DFT results

mBEEF predicts that hexagonal Ti3Ir2In3 (space group P-62m) (remark: doubtful: it includes the strain energy of another functional's geometry) has an energy of formation of -0.6 eV/atom.

PET-OMAD-S (machine-learned potential) predicts that Cs2Al2P2S (space group C2/m) has an energy of formation of -0.8 eV/atom.